crystal	space group	case	theory	remark	result
CdInGaGeN₄	I4̄	-3% uniaxial strain parallel to [100]	HSE06	-	calculated energy band gap 1.86 eV
Sc2CoAs	Amm2	+2.4% biaxial strain in the (010) plane, other dimensions held	r2SCAN	-	mean NN distance 2.648 angstrom; shortest As–X distance (X in the first shell) 2.536 angstrom; longest center-to-vertex distance in the As coordination polyhedron 2.916 angstrom
rutile TaO2	P42/mnm	-	vdW-DF3-opt1	-	DOS within ~0.2 eV of EF 0.385 states/eV per atom
CoNi₃Si₄	R3	(112̄0) plane strained biaxially by +2%	PBEsol	-	mean atomic volume 11.2 A^3/atom
Ca₂HgO₃	Immm	-	BLYP	-	bulk elastic modulus 96 GPa
Na₃P	Pm3̄m	-	HISS	-	electron band mass 0.27 m0
Ti₄Mn₂Ir₄NiPtAl₄	I4̄2m	-	MACE-MPA-0 (machine-learned potential)	-	bulk elastic modulus 177 GPa
Pd₃AgCu₂Au₂	R3m	-	SevenNet-0 (machine-learned potential)	without LO-TO splitting	ω_max(Γ) 161 cm-1